Relaxed structures from a DFT study of interstitial Ca at the 90° Shockley partial in Si (Fd-3m)

They can include metastable forms and reference structures, such as a clean host or a free molecule. Learned potentials proposed many of the starting structures, and made any amorphous part.

The defect in the dipole's cell (CaSi576, charge +2), relaxed in r2SCAN:
577
Lattice="18.8433 -18.9121 -0.0004 21.0148 18.9121 -0.0003 0 0 15.3992" pbc="T T T"
Si 16.456 -12.997 0.027
Si 23.092 -12.981 0.039
Si 18.672 -12.205 0.029
Si 25.265 -12.138 0.039
Si 11.924 -9.848 0.021
Si 7.471 -6.652 0.043
Si 9.703 -5.79 0.039
Si 35.373 2.715 0.047
Si 30.682 5.869 0.006
Si 32.933 6.664 0.015
Si 26.244 9.062 0
Si 28.482 9.864 0.026
Si 15.182 12.153 0.048
Si 21.764 12.197 0.024
Si 17.371 12.944 0.012
Si 23.974 12.993 0.036
Si 17.304 15.281 0.026
Si 21.023 -16.151 0.076
Si 16.562 -15.354 0.063
Si 9.695 -3.374 0.06
Si 31.943 -2.854 0.149
Si 5.078 -2.75 0.093
Si 38.087 -0.416 0.089
Si 35.884 0.384 0.057
Si 8.642 2.897 0.125
Si 4.353 3.576 0.088
Si 23.886 15.352 0.069
Si 19.464 16.131 0.059
Si 4.754 -0.394 0.24
Si 2.503 0.403 0.156
Si 9.088 0.619 0.523
Si 32.482 -0.61 0.695
Si 11.354 0.626 1.424
Si 28.807 -0.467 1.748
Si 15.731 -0.402 1.697
Si 24.639 0.403 1.733
Si 19.883 -3.554 1.839
Si 13.144 -3.479 1.822
Si 15.442 -2.748 1.824
Si 22.119 -2.745 1.838
Si 34.698 -0.611 1.794
Si 22.382 -0.394 1.774
Si 17.991 0.388 1.766
Si 18.268 2.737 1.827
Si 24.934 2.749 1.844
Si 11.768 2.909 1.786
Si 20.502 3.543 1.842
Si 13.981 3.593 1.81
Si 15.279 -12.259 1.941
Si 15.268 -9.872 1.918
Si 21.949 -9.84 1.919
Si 28.517 -9.795 1.877
Si 17.507 -9.08 1.912
Si 10.805 -9.03 1.947
Si 24.147 -9.027 1.916
Si 30.735 -6.782 1.88
Si 17.543 -6.711 1.876
Si 24.168 -6.681 1.884
Si 13.08 -5.86 1.874
Si 19.778 -5.915 1.874
Si 26.377 -5.899 1.872
Si 26.447 -3.554 1.853
Si 28.666 -2.822 1.881
Si 31.59 2.719 1.934
Si 34.084 3.428 1.927
Si 27.226 3.499 1.852
Si 14.044 5.933 1.852
Si 20.618 5.901 1.876
Si 27.309 5.876 1.893
Si 16.251 6.694 1.876
Si 22.848 6.697 1.886
Si 9.681 6.801 1.865
Si 16.28 9.036 1.917
Si 22.892 9.058 1.918
Si 11.897 9.812 1.875
Si 18.478 9.834 1.918
Si 25.121 9.848 1.929
Si 17.724 -16.157 1.973
Si 19.914 -15.348 1.994
Si 13.026 -13.075 1.95
Si 19.791 -12.994 1.956
Si 21.989 -12.194 1.957
Si 10.823 -6.624 1.952
Si 32.926 -6.027 1.996
Si 6.318 -5.886 1.974
Si 6.251 -3.515 2.007
Si 35.079 -2.91 1.977
Si 8.47 -2.651 2.021
Si 39.067 0.4 2.04
Si 5.44 2.767 2.025
Si 7.566 3.663 2.037
Si 7.504 5.994 1.969
Si 29.566 6.642 1.954
Si 29.596 9.044 1.954
Si 18.455 12.185 1.951
Si 25.108 12.217 1.958
Si 20.653 12.977 1.956
Si 20.566 15.329 1.982
Si 22.754 16.14 2.002
Si 32.906 -3.705 2.075
Si 1.451 -0.411 2.08
Si 30.953 0.335 2.17
Si 5.812 0.42 2.193
Si 8.09 -0.313 2.383
Si 12.368 -0.308 3.418
Si 14.66 0.4 3.598
Si 12.024 -2.651 3.739
Si 19.063 -0.409 3.699
Si 25.551 -0.4 3.717
Si 21.314 0.402 3.712
Si 27.758 0.368 3.654
Si 14.985 2.745 3.727
Si 10.768 3.759 3.736
Si 18.627 -9.852 3.841
Si 25.219 -9.826 3.845
Si 14.158 -9.063 3.839
Si 20.844 -9.059 3.838
Si 27.416 -9.052 3.804
Si 14.191 -6.678 3.802
Si 20.868 -6.702 3.804
Si 27.412 -6.733 3.796
Si 29.633 -6.066 3.798
Si 16.444 -5.913 3.796
Si 23.081 -5.899 3.803
Si 29.634 -3.762 3.795
Si 16.542 -3.548 3.755
Si 23.169 -3.547 3.772
Si 18.802 -2.76 3.761
Si 25.383 -2.755 3.769
Ca 33.1 1.225 3.773
Si 28.272 2.688 3.821
Si 21.583 2.752 3.766
Si 17.207 3.531 3.755
Si 23.839 3.549 3.775
Si 17.314 5.887 3.796
Si 23.951 5.91 3.809
Si 10.773 6.065 3.779
Si 12.991 6.741 3.78
Si 19.529 6.688 3.805
Si 26.201 6.685 3.824
Si 19.57 9.044 3.84
Si 12.995 9.062 3.804
Si 21.783 9.84 3.848
Si 21.013 -16.158 3.931
Si 16.614 -15.349 3.895
Si 16.443 -12.993 3.872
Si 23.081 -12.994 3.889
Si 18.666 -12.212 3.873
Si 25.252 -12.159 3.888
Si 11.919 -9.858 3.867
Si 7.473 -6.654 3.894
Si 9.704 -5.792 3.889
Si 9.698 -3.376 3.91
Si 5.077 -2.751 3.945
Si 37.971 -0.456 3.931
Si 35.691 0.293 3.894
Si 35.425 2.759 3.873
Si 4.344 3.567 3.94
Si 30.672 5.84 3.915
Si 32.921 6.647 3.881
Si 26.244 9.063 3.852
Si 15.199 9.814 3.852
Si 28.483 9.861 3.88
Si 15.178 12.144 3.911
Si 21.762 12.198 3.881
Si 17.355 12.961 3.89
Si 23.974 12.991 3.889
Si 17.285 15.308 3.941
Si 23.884 15.35 3.924
Si 19.457 16.109 3.919
Si 31.759 -2.886 3.98
Si 2.497 0.399 4.016
Si 8.644 2.897 3.974
Si 30.598 3.439 3.966
Si 4.752 -0.396 4.095
Si 31.04 -0.671 4.43
Si 9.093 0.619 4.372
Si 11.358 0.627 5.273
Si 28.867 -0.665 5.408
Si 15.733 -0.402 5.548
Si 17.993 0.386 5.62
Si 11.768 2.91 5.636
Si 28.514 -9.796 5.727
Si 30.729 -6.79 5.734
Si 17.548 -6.703 5.727
Si 24.139 -6.714 5.734
Si 26.342 -5.955 5.72
Si 13.082 -5.863 5.724
Si 19.78 -5.912 5.727
Si 19.88 -3.553 5.695
Si 26.375 -3.626 5.698
Si 13.145 -3.48 5.672
Si 28.581 -2.959 5.695
Si 15.443 -2.749 5.675
Si 22.112 -2.747 5.698
Si 22.331 -0.393 5.665
Si 24.557 0.419 5.655
Si 18.269 2.735 5.678
Si 24.909 2.759 5.715
Si 20.502 3.542 5.695
Si 27.195 3.524 5.743
Si 13.981 3.594 5.659
Si 14.043 5.933 5.701
Si 20.618 5.899 5.727
Si 16.251 6.691 5.727
Si 22.848 6.696 5.739
Si 9.682 6.8 5.716
Si 11.899 9.806 5.73
Si 17.694 -16.162 5.849
Si 19.892 -15.358 5.845
Si 13.077 -13.029 5.799
Si 19.775 -13.004 5.807
Si 15.309 -12.225 5.799
Si 21.975 -12.209 5.806
Si 15.284 -9.851 5.768
Si 21.933 -9.857 5.769
Si 17.517 -9.067 5.762
Si 24.128 -9.053 5.766
Si 10.806 -9.033 5.798
Si 10.825 -6.627 5.801
Si 32.906 -5.981 5.823
Si 6.32 -5.888 5.824
Si 34.987 -2.788 5.846
Si 34.179 3.502 5.833
Si 27.299 5.893 5.76
Si 7.504 5.993 5.819
Si 29.559 6.653 5.831
Si 16.279 9.033 5.77
Si 29.595 9.05 5.813
Si 22.893 9.057 5.769
Si 18.476 9.833 5.77
Si 25.122 9.847 5.781
Si 18.451 12.184 5.809
Si 25.11 12.216 5.809
Si 20.646 12.986 5.81
Si 32.844 -3.641 5.897
Si 6.254 -3.516 5.856
Si 8.473 -2.652 5.869
Si 1.398 -0.413 5.91
Si 34.578 -0.446 5.946
Si 38.982 0.389 5.887
Si 31.89 2.696 5.942
Si 5.441 2.767 5.874
Si 7.567 3.662 5.886
Si 20.558 15.341 5.853
Si 22.748 16.143 5.853
Si 5.821 0.422 6.038
Si 8.096 -0.313 6.231
Si 32.202 0.278 6.285
Si 12.37 -0.308 7.269
Si 27.974 0.316 7.391
Si 14.66 0.402 7.449
Si 25.692 -0.407 7.512
Si 27.414 -6.736 7.648
Si 16.446 -5.911 7.648
Si 29.631 -3.758 7.635
Si 16.541 -3.548 7.608
Si 23.178 -3.542 7.627
Si 18.8 -2.761 7.618
Si 25.397 -2.754 7.617
Si 12.025 -2.651 7.588
Si 19.046 -0.408 7.566
Si 21.287 0.405 7.592
Si 14.983 2.747 7.577
Si 28.344 2.661 7.628
Si 21.575 2.754 7.626
Si 17.205 3.529 7.606
Si 23.829 3.556 7.643
Si 10.768 3.76 7.586
Si 17.313 5.884 7.646
Si 10.773 6.065 7.63
Si 12.991 6.74 7.632
Si 16.451 -12.996 7.73
Si 23.079 -12.995 7.737
Si 18.667 -12.209 7.727
Si 25.251 -12.161 7.737
Si 11.925 -9.858 7.718
Si 18.631 -9.849 7.693
Si 25.218 -9.828 7.696
Si 14.164 -9.058 7.691
Si 20.846 -9.057 7.69
Si 27.416 -9.054 7.657
Si 7.474 -6.651 7.746
Si 14.192 -6.676 7.654
Si 20.872 -6.699 7.658
Si 29.636 -6.062 7.652
Si 23.086 -5.897 7.656
Si 9.706 -5.792 7.738
Si 23.947 5.916 7.667
Si 19.527 6.686 7.655
Si 26.197 6.695 7.686
Si 32.941 6.651 7.734
Si 19.57 9.042 7.688
Si 12.995 9.06 7.657
Si 26.244 9.069 7.708
Si 15.192 9.834 7.692
Si 21.782 9.841 7.696
Si 28.483 9.866 7.736
Si 15.164 12.17 7.741
Si 21.763 12.2 7.727
Si 17.341 12.989 7.727
Si 23.974 12.995 7.735
Si 21.009 -16.157 7.777
Si 16.553 -15.355 7.761
Si 9.7 -3.376 7.759
Si 31.765 -2.898 7.85
Si 5.079 -2.748 7.789
Si 37.931 -0.412 7.825
Si 2.487 0.399 7.836
Si 35.662 0.391 7.848
Si 35.354 2.745 7.773
Si 8.643 2.898 7.824
Si 30.671 3.397 7.83
Si 4.341 3.566 7.786
Si 30.699 5.813 7.754
Si 17.249 15.343 7.77
Si 23.888 15.354 7.77
Si 19.426 16.147 7.77
Si 4.746 -0.394 7.926
Si 9.096 0.621 8.221
Si 31.29 -0.639 8.327
Si 11.358 0.628 9.123
Si 29.027 -0.623 9.22
Si 15.725 -0.402 9.405
Si 26.42 -3.593 9.545
Si 13.144 -3.48 9.523
Si 19.89 -3.548 9.547
Si 28.636 -2.91 9.541
Si 15.441 -2.748 9.526
Si 22.394 -0.393 9.496
Si 17.982 0.388 9.482
Si 24.655 0.402 9.464
Si 18.262 2.736 9.531
Si 11.768 2.911 9.486
Si 20.493 3.544 9.548
Si 13.98 3.598 9.511
Si 15.292 -9.842 9.62
Si 21.943 -9.846 9.62
Si 28.516 -9.796 9.58
Si 17.523 -9.059 9.614
Si 10.811 -9.032 9.648
Si 24.139 -9.04 9.617
Si 30.735 -6.786 9.588
Si 17.554 -6.697 9.579
Si 24.158 -6.697 9.585
Si 13.082 -5.861 9.575
Si 19.787 -5.907 9.579
Si 26.364 -5.93 9.571
Si 22.125 -2.742 9.55
Si 24.947 2.749 9.551
Si 27.245 3.493 9.564
Si 14.042 5.938 9.555
Si 20.614 5.9 9.577
Si 27.321 5.872 9.596
Si 16.249 6.698 9.571
Si 22.842 6.701 9.59
Si 9.681 6.8 9.568
Si 16.277 9.041 9.608
Si 22.891 9.062 9.619
Si 11.899 9.81 9.583
Si 18.475 9.841 9.611
Si 25.118 9.855 9.631
Si 18.451 12.193 9.64
Si 17.703 -16.147 9.688
Si 19.898 -15.349 9.694
Si 13.089 -13.017 9.662
Si 19.787 -12.995 9.657
Si 15.317 -12.212 9.651
Si 21.984 -12.199 9.657
Si 10.826 -6.626 9.651
Si 32.917 -5.987 9.678
Si 6.317 -5.879 9.67
Si 6.254 -3.51 9.703
Si 34.999 -2.776 9.705
Si 8.473 -2.65 9.717
Si 39.055 0.408 9.716
Si 31.961 2.649 9.747
Si 5.437 2.767 9.723
Si 34.177 3.526 9.687
Si 7.564 3.663 9.736
Si 7.503 5.994 9.669
Si 29.58 6.634 9.67
Si 29.603 9.039 9.658
Si 25.108 12.223 9.657
Si 20.647 12.991 9.651
Si 20.557 15.345 9.681
Si 22.749 16.146 9.694
Si 32.864 -3.654 9.757
Si 1.439 -0.405 9.753
Si 34.631 -0.429 9.818
Si 5.814 0.421 9.877
Si 8.092 -0.312 10.074
Si 32.362 0.318 10.148
Si 12.363 -0.308 11.12
Si 28.06 0.323 11.226
Si 14.651 0.401 11.3
Si 12.022 -2.651 11.439
Si 19.071 -0.407 11.408
Si 25.759 -0.398 11.356
Si 21.327 0.402 11.425
Si 14.981 2.745 11.428
Si 10.768 3.762 11.437
Si 18.641 -9.84 11.543
Si 25.226 -9.819 11.547
Si 14.167 -9.052 11.541
Si 20.855 -9.048 11.541
Si 27.423 -9.042 11.508
Si 14.195 -6.671 11.505
Si 20.885 -6.69 11.508
Si 27.429 -6.721 11.5
Si 29.649 -6.039 11.505
Si 16.448 -5.907 11.498
Si 23.101 -5.886 11.507
Si 29.662 -3.733 11.49
Si 16.544 -3.544 11.458
Si 23.203 -3.531 11.476
Si 18.805 -2.757 11.466
Si 25.429 -2.739 11.467
Si 28.386 2.668 11.473
Si 21.584 2.753 11.465
Si 17.201 3.535 11.456
Si 23.839 3.549 11.471
Si 17.31 5.891 11.493
Si 23.951 5.91 11.506
Si 10.773 6.068 11.482
Si 12.989 6.749 11.487
Si 19.526 6.688 11.502
Si 26.201 6.688 11.516
Si 19.57 9.043 11.529
Si 12.994 9.073 11.514
Si 26.245 9.066 11.548
Si 15.199 9.824 11.541
Si 21.781 9.844 11.545
Si 21.012 -16.153 11.627
Si 16.571 -15.342 11.609
Si 16.465 -12.985 11.578
Si 23.083 -12.989 11.589
Si 18.678 -12.199 11.577
Si 25.255 -12.153 11.589
Si 11.928 -9.849 11.571
Si 7.471 -6.645 11.589
Si 9.705 -5.79 11.587
Si 9.697 -3.374 11.609
Si 5.079 -2.748 11.638
Si 38.031 -0.404 11.645
Si 35.809 0.418 11.629
Si 35.38 2.76 11.605
Si 30.726 3.38 11.63
Si 4.343 3.571 11.638
Si 30.715 5.801 11.6
Si 32.946 6.665 11.583
Si 28.48 9.874 11.57
Si 15.184 12.154 11.585
Si 21.762 12.202 11.572
Si 17.36 12.977 11.571
Si 23.974 12.997 11.584
Si 17.285 15.326 11.6
Si 23.887 15.355 11.615
Si 19.454 16.146 11.608
Si 31.801 -2.889 11.711
Si 2.512 0.405 11.686
Si 8.642 2.9 11.674
Si 4.76 -0.392 11.778
Si 9.086 0.621 12.071
Si 31.403 -0.617 12.204
Si 11.35 0.626 12.973
Si 29.122 -0.59 13.077
Si 15.729 -0.401 13.248
Si 22.416 -0.39 13.342
Si 17.988 0.39 13.318
Si 24.687 0.403 13.304
Si 11.765 2.908 13.336
Si 28.521 -9.783 13.432
Si 17.558 -6.693 13.428
Si 24.172 -6.685 13.437
Si 13.081 -5.859 13.424
Si 19.791 -5.902 13.427
Si 26.381 -5.91 13.423
Si 26.453 -3.573 13.399
Si 13.143 -3.478 13.373
Si 19.897 -3.544 13.394
Si 28.671 -2.863 13.392
Si 15.441 -2.747 13.374
Si 22.135 -2.738 13.395
Si 18.268 2.739 13.376
Si 24.939 2.752 13.387
Si 20.502 3.545 13.392
Si 27.223 3.505 13.376
Si 13.978 3.594 13.36
Si 14.043 5.933 13.402
Si 20.617 5.903 13.424
Si 27.312 5.881 13.434
Si 16.249 6.696 13.424
Si 22.848 6.697 13.434
Si 9.684 6.81 13.419
Si 11.899 9.837 13.441
Si 17.707 -16.149 13.539
Si 19.901 -15.346 13.548
Si 13.105 -13.008 13.506
Si 19.79 -12.992 13.508
Si 15.328 -12.204 13.497
Si 21.988 -12.194 13.509
Si 15.297 -9.836 13.469
Si 21.95 -9.84 13.471
Si 17.528 -9.055 13.463
Si 10.807 -9.026 13.495
Si 24.147 -9.029 13.468
Si 30.743 -6.749 13.45
Si 10.825 -6.622 13.501
Si 32.944 -6.003 13.521
Si 6.318 -5.885 13.521
Si 35.051 -2.786 13.526
Si 34.204 3.535 13.527
Si 7.507 6 13.52
Si 29.562 6.669 13.48
Si 16.279 9.038 13.462
Si 22.893 9.058 13.465
Si 29.594 9.061 13.492
Si 18.481 9.826 13.458
Si 25.121 9.849 13.477
Si 18.463 12.172 13.482
Si 25.108 12.218 13.506
Si 20.653 12.985 13.501
Si 20.567 15.34 13.527
Si 22.757 16.146 13.545
Si 32.925 -3.679 13.588
Si 6.251 -3.514 13.554
Si 8.47 -2.651 13.569
Si 1.469 -0.403 13.604
Si 34.827 -0.416 13.555
Si 39.099 0.412 13.561
Si 31.997 2.666 13.578
Si 5.442 2.771 13.573
Si 7.568 3.667 13.586
Si 5.812 0.423 13.737
Si 8.089 -0.313 13.93
Si 32.629 0.369 13.924
Si 12.365 -0.308 14.968
Si 28.1 0.342 15.076
Si 14.656 0.401 15.147
Si 19.063 -0.406 15.247
Si 25.78 -0.397 15.208
Si 16.446 -5.909 15.346
Si 16.542 -3.546 15.305
Si 23.203 -3.529 15.323
Si 18.802 -2.758 15.31
Si 12.021 -2.651 15.288
Si 25.431 -2.736 15.313
Si 21.314 0.404 15.255
Si 14.984 2.745 15.276
Si 28.327 2.697 15.295
Si 21.586 2.754 15.313
Si 17.205 3.533 15.304
Si 23.843 3.549 15.319
Si 30.613 3.482 15.342
Si 10.767 3.758 15.286
Si 17.313 5.889 15.344
Si 10.774 6.064 15.329
Si 12.991 6.74 15.331
Si 18.636 -9.846 15.393
Si 25.243 -9.798 15.396
Si 14.163 -9.055 15.389
Si 20.852 -9.05 15.39
Si 27.443 -9.005 15.358
Si 14.193 -6.673 15.354
Si 20.882 -6.692 15.356
Si 27.466 -6.671 15.353
Si 23.099 -5.885 15.354
Si 29.686 -5.931 15.366
Si 29.73 -3.582 15.364
Si 23.952 5.91 15.356
Si 19.528 6.689 15.354
Si 26.203 6.683 15.367
Si 19.57 9.045 15.386
Si 12.998 9.061 15.355
Si 15.199 9.822 15.396
Si 21.784 9.839 15.394
